Computed values

Compound; Case; Functional; Remark; Result
NiCl₂* → NiCl* + Cl* on H-precovered Ni/Si-terminated NiSi(111) (2.6 H/nm²); cell cross-section 1.16 nm^2; harmonic transition-state theory on rev-vdW-DF2; "this method missed its lab check on clean surfaces' barriers; the layer rearranges into a higher form than its reference, and a lower one may exist; it may split as it lands"; "log10 k_fwd (s⁻¹) at 200 °C 7.0; log10 k_fwd (s⁻¹) at 300 °C 8.0; log10 k_fwd (s⁻¹) at 400 °C 8.6"
the reaction BH2OC(CF3)(CHC(CF3)(O))* → hfac* + BH2* on Rh(211); hfac: hexafluoroacetylacetonate; harmonic transition-state theory on optB88-vdW//rev-vdW-DF2; "the same calculation in rev-vdW-DF2 missed its lab check on barriers; a lower, chelated state may have been missed"; "log10 k_fwd (s⁻¹) at 200 °C -0.3; log10 k_fwd (s⁻¹) at 300 °C 2.0; log10 k_fwd (s⁻¹) at 400 °C 3.7"
reaction Ir(acac)(CO)* → Ir(CO)* + acac* on Si-terminated IrSi(011) (axes b < a < c); acac: acetylacetonate; harmonic transition-state theory on RPBE//rev-vdW-DF2; DFT didn't follow the whole path; "log10 k_fwd (s⁻¹) at 200 °C 11.0; log10 k_fwd (s⁻¹) at 300 °C 11.4; log10 k_fwd (s⁻¹) at 400 °C 11.7; log10 of the reverse rate constant in s⁻¹ at 300 °C, per site at unit coverages 13.1"
Hf(NH₃)F₄* fragmentation step giving HfF₄* + NH₃* on a HfN(100) slab with an Hf/N mixed termination; -; harmonic transition-state theory on rev-vdW-DF2; this method missed its lab check on barriers; "log10 k_fwd (s⁻¹) at 200 °C 1.8; log10 k_fwd (s⁻¹) at 300 °C 3.7; log10 k_fwd (s⁻¹) at 400 °C 5.1; log10 of the reverse rate constant in s⁻¹ at 300 °C, per site at unit coverages 5.1"
N₂O* dissociation to N₂* and O* on the Ru(0001) surface at a Cp precoverage of 1.9 nm⁻²; cell cross-section 1.59 nm^2; harmonic transition-state theory on RPBE//rev-vdW-DF2; -; "log10 k_fwd (s⁻¹) at 200 °C 11.7; log10 k_fwd (s⁻¹) at 300 °C 12.0; log10 k_fwd (s⁻¹) at 400 °C 12.2; log10 of the reverse rate constant in s⁻¹ at 300 °C, per site at unit coverages -12.3; log10 of the probability of reaction per impinging gas molecule at 300 °C, provided the layer does not block it -1.8"
Al(CH₃)₂ClI* → Al(CH₃)₂I* + Cl* on θ-CuAl₂(101) (Al/Cu-terminated); -; harmonic transition-state theory on rev-vdW-DF2; this method missed its lab check on barriers; "log10 k_fwd (s⁻¹) at 200 °C 9.5; log10 k_fwd (s⁻¹) at 300 °C 10.0; log10 k_fwd (s⁻¹) at 400 °C 10.3"
surface decomposition of MoI₂* to MoI* + I* on the Si termination of Mo₅Si₃(110); -; harmonic transition-state theory on rev-vdW-DF2; "this method missed its lab check on barriers; the barrier may be too low, as DFT didn't follow the whole path"; "log10 k_fwd (s⁻¹) at 200 °C -3.3; log10 k_fwd (s⁻¹) at 300 °C -0.5; log10 k_fwd (s⁻¹) at 400 °C 1.5; log10 of the reverse rate constant in s⁻¹ at 300 °C, per site at unit coverages 4.5"
the reaction SiH3Cl* → SiH3* + Cl* on Si-terminated CoSi2(111) precovered with 5.4 Co per nm²; 1.12 nm² cell; harmonic transition-state theory on RPBE//rev-vdW-DF2; "an adsorbed state may be short-lived; it may split as it lands; the barrier may be too low, as DFT didn't follow the whole path"; "log10 k_fwd (s⁻¹) at 200 °C 6.8; log10 k_fwd (s⁻¹) at 300 °C 7.7; log10 k_fwd (s⁻¹) at 400 °C 8.4"
SiH₃CH₃* dissociation to CH₃* and SiH₃* on Si-precovered, Si-terminated Mo₃Si(110) (8.9 added atoms/nm²); cell cross-section 1.35 nm^2; harmonic transition-state theory on r2SCAN+rVV10//rev-vdW-DF2; "the same calculation in rev-vdW-DF2 missed its lab check on clean surfaces' barriers; the surface itself rearranges"; "log10 k_fwd (s⁻¹) at 200 °C -3.1; log10 k_fwd (s⁻¹) at 300 °C -0.8; log10 k_fwd (s⁻¹) at 400 °C 0.8; log10 of the reverse rate constant in s⁻¹ at 300 °C, per site at unit coverages -10.7; log10 of the probability of reaction per surface impingement from the gas at 300 °C -12.5"
decomposition of adsorbed Ir(cyclo[CCHCHCHCH])(1,5-cyclooctadiene) to adsorbed Ir(1,5-cyclooctadiene) and adsorbed cyclo[CCHCHCHCH] on the (100) surface of iridium; cod: 1,5-cyclooctadiene; harmonic transition-state theory on optB88-vdW//rev-vdW-DF2; "the same calculation in rev-vdW-DF2 missed its lab check on barriers; an adsorbate's ring lies on the surface, and has nearly left its metal; only an estimate, as no saddle converged"; "log10 k_fwd (s⁻¹) at 200 °C 9.7; log10 k_fwd (s⁻¹) at 300 °C 10.2; log10 k_fwd (s⁻¹) at 400 °C 10.6"
Ru(C₂H₅)Cl(CO)₃* → Ru(C₂H₄)Cl(CO)₃* + H* on Al/Ru-terminated RuAl(110); -; harmonic transition-state theory on RPBE//rev-vdW-DF2; a ligand is bound by another atom than usual; "log10 k_fwd (s⁻¹) at 200 °C -4.7; log10 k_fwd (s⁻¹) at 300 °C -1.7; log10 k_fwd (s⁻¹) at 400 °C 0.3; log10 of the reverse rate constant in s⁻¹ at 300 °C, per site at unit coverages -3.9"
the reaction CH3CH2I* → CH3CHI* + H* on Mo(110) precovered with 5.3 Br per nm²; 1.12 nm² cell; harmonic transition-state theory on RPBE//rev-vdW-DF2; "the layer rearranges into a higher form than its reference, and a lower one may exist; the path may rise further; only an estimate, as no saddle converged; further bonds break past the saddle; the reactant is unbound in this method, so this means little"; "log10 k_fwd (s⁻¹) at 200 °C -5.2; log10 k_fwd (s⁻¹) at 300 °C -1.9; log10 k_fwd (s⁻¹) at 400 °C 0.4"
surface reaction CH₂CCC(ads) → CHCCC(ads) + H(ads) on ScSi(010) with mixed Sc/Si termination (c < a < b); -; harmonic transition-state theory on r2SCAN+rVV10//rev-vdW-DF2; the same calculation in rev-vdW-DF2 missed its lab check on barriers; "log10 k_fwd (s⁻¹) at 200 °C 2.3; log10 k_fwd (s⁻¹) at 300 °C 4.2; log10 k_fwd (s⁻¹) at 400 °C 5.5; log10 of the reverse rate constant in s⁻¹ at 300 °C, per site at unit coverages 6.5"
reaction CCC* → C2* + C* on Al/Cu-terminated η2-CuAl(001) (axes b < c < a); -; harmonic transition-state theory on rev-vdW-DF2; this method missed its lab check on barriers; "log10 k_fwd (s⁻¹) at 200 °C 2.2; log10 k_fwd (s⁻¹) at 300 °C 4.1; log10 k_fwd (s⁻¹) at 400 °C 5.5; log10 of the reverse rate constant in s⁻¹ at 300 °C, per site at unit coverages 3.2"
Mo(NH₂)(HI)I₂* → Mo(NH₂)I₂* + HI* on the Mo/N-terminated β-Mo₂N(001) surface; -; harmonic transition-state theory on r2SCAN+rVV10//rev-vdW-DF2; "the same calculation in rev-vdW-DF2 missed its lab check on barriers; close to its periodic image, so may depend on the cell's size"; "log10 k_fwd (s⁻¹) at 200 °C 9.2; log10 k_fwd (s⁻¹) at 300 °C 9.9; log10 k_fwd (s⁻¹) at 400 °C 10.4"
the reaction CHCHCHCHCCH* → CHCCHCHCCH* + H* on W(110); -; harmonic transition-state theory on r2SCAN+rVV10//rev-vdW-DF2; the same calculation in rev-vdW-DF2 missed its lab check on barriers; "log10 k_fwd (s⁻¹) at 200 °C 8.9; log10 k_fwd (s⁻¹) at 300 °C 9.7; log10 k_fwd (s⁻¹) at 400 °C 10.2; log10 of the reverse rate constant in s⁻¹ at 300 °C, per site at unit coverages -2.0"
surface reaction Pt(CH₂CHCH₂)₂* → Pt(CH₂CHCH₂)(CH₂CHCH)* + H* over PtSi(011), Si-terminated, axes b < a < c, with a preadsorbed Si density of 15.8 per nm²; cell cross-section 1.58 nm^2; harmonic transition-state theory on optB88-vdW//rev-vdW-DF2; "the same calculation in rev-vdW-DF2 missed its lab check on clean surfaces' barriers; the surface itself rearranges; the layer rearranges into a higher form than its reference, and a lower one may exist; the search may have missed a lower arrangement of the layer; may be too fast, as any rise to the separated fragments isn't counted"; "log10 k_fwd (s⁻¹) at 200 °C -0.2; log10 k_fwd (s⁻¹) at 300 °C 2.1; log10 k_fwd (s⁻¹) at 400 °C 3.7; log10 of the probability of reaction per surface impingement from the gas at 300 °C 0.0"
reaction CoCp(CO)2* → Co(cyclo[CCHCHCHCH])(CO)2* + H* on Co/Si-terminated CoSi(100) precovered with 2.6 N(CH3)2 per nm²; cell cross-section 1.56 nm^2; harmonic transition-state theory on r2SCAN+rVV10//rev-vdW-DF2; "the same calculation in rev-vdW-DF2 missed its lab check on clean surfaces' barriers; the energy of spin polarization is rev-vdW-DF2's; an adsorbed state may be short-lived; the slab's lower magnetic state isn't used; may be too fast, as any rise to the separated fragments isn't counted"; "log10 k_fwd (s⁻¹) at 200 °C 12.7; log10 k_fwd (s⁻¹) at 300 °C 12.7; log10 k_fwd (s⁻¹) at 400 °C 12.7"
reaction Al(iPr-amd)(CH3)2* → Al(iPr-amd)(CH3)* + CH3* on Al-terminated NiAl(100); iPr-amd: N,N'-diisopropylacetamidinate; harmonic transition-state theory on rev-vdW-DF2; this method missed its lab check on barriers; "log10 k_fwd (s⁻¹) at 200 °C 8.6; log10 k_fwd (s⁻¹) at 300 °C 9.4; log10 k_fwd (s⁻¹) at 400 °C 9.9; log10 of the reverse rate constant in s⁻¹ at 300 °C, per site at unit coverages 1.2; log10 of the probability of reaction per surface impingement from the gas at 300 °C 0.0"
surface step Ta(CH₃)₃Cl₂* + H* → Ta(CH₃)₂Cl₂* + CH₄* on the Al-terminated Al₃Ta(110) surface carrying 17.2 preadsorbed H per nm²; cell cross-section 1.4 nm^2; harmonic transition-state theory on optB88-vdW//rev-vdW-DF2; "the same calculation in rev-vdW-DF2 missed its lab check on clean surfaces' barriers; the surface itself rearranges; the layer rearranges into a higher form than its reference, and a lower one may exist; the barrier may be too high, as the path starts above the reactants' lowest state; the search may have missed a lower arrangement of the layer; may include a further rebuilding of the surface; may be too fast, as any rise to the separated fragments isn't counted"; "base-10 logarithm of the per-site forward rate constant in s⁻¹ at 200 °C and unit coverages -16.9; base-10 logarithm of the per-site forward rate constant in s⁻¹ at 300 °C and unit coverages -11.6; base-10 logarithm of the per-site forward rate constant in s⁻¹ at 400 °C and unit coverages -7.9"
dissociation of adsorbed SiHBr₂ into SiHBr* and Br* on Si-terminated t-WSi₂(112) (tetragonal); -; harmonic transition-state theory on rev-vdW-DF2; "this method missed its lab check on barriers; no saddle, as the path falls straight to the products"; "log10 k_fwd (s⁻¹) at 200 °C 11.3; log10 k_fwd (s⁻¹) at 300 °C 11.4; log10 k_fwd (s⁻¹) at 400 °C 11.5"
dissociation of adsorbed AlH₂(dmap) into adsorbed AlH₂ and adsorbed dmap on Ni(111); dmap: 1-dimethylamino-2-propoxide; harmonic transition-state theory on RPBE//rev-vdW-DF2; "only an estimate, as no saddle converged; a reactant or product has no intact minimum; further bonds break past the saddle"; "log10 k_fwd (s⁻¹) at 200 °C -8.5; log10 k_fwd (s⁻¹) at 300 °C -4.8; log10 k_fwd (s⁻¹) at 400 °C -2.2; log10 of the probability of reaction per surface impingement from the gas at 300 °C -16.6"
the reaction Sc(Me-amd)Cp2* → ScCp2* + Me-amd* on Al/Sc-terminated Al3Sc(111) precovered with 2.0 (Cp) per nm²; 2.03 nm² cell, Me-amd: N,N'-dimethylacetamidinate; harmonic transition-state theory on r2SCAN+rVV10//rev-vdW-DF2; "the same calculation in rev-vdW-DF2 missed its lab check on clean surfaces' barriers; the barrier may be too high, as the path starts above the reactants' lowest state; the layer rearranges into a higher form than its reference, and a lower one may exist; DFT didn't follow the whole path; may be too fast, as any rise to the separated fragments isn't counted"; "log10 k_fwd (s⁻¹) at 200 °C -19.9; log10 k_fwd (s⁻¹) at 300 °C -14.7; log10 k_fwd (s⁻¹) at 400 °C -11.0; log10 of the probability of reaction per impinging gas molecule at 300 °C, provided the layer does not block it -24.7"
reaction MoH2Cp2* → MoH2(cyclo[CCHCHCHCH])(Cp)* + H* on Si-terminated tetragonal MoSi2(112) precovered with 19.4 Mo per nm²; cell cross-section 1.65 nm^2; harmonic transition-state theory on r2SCAN+rVV10//rev-vdW-DF2; "the same calculation in rev-vdW-DF2 missed its lab check on clean surfaces' barriers; an adsorbate's ring lies on the surface, and has nearly left its metal; an adsorbed state may be short-lived; may be too fast, as any rise to the separated fragments isn't counted"; "log10 k_fwd (s⁻¹) at 200 °C 9.5; log10 k_fwd (s⁻¹) at 300 °C 10.1; log10 k_fwd (s⁻¹) at 400 °C 10.4"
elementary step Ta(CH₃)Cl₂* → Ta(CH₃)Cl* + Cl* on the N-terminated (101̄1) surface of ε-phase TaN; -; harmonic transition-state theory on optB88-vdW//rev-vdW-DF2; the same calculation in rev-vdW-DF2 missed its lab check on barriers; "log10 k_fwd (s⁻¹) at 200 °C 9.5; log10 k_fwd (s⁻¹) at 300 °C 9.9; log10 k_fwd (s⁻¹) at 400 °C 10.3; log10 of the reverse rate constant in s⁻¹ at 300 °C, per site at unit coverages 5.8"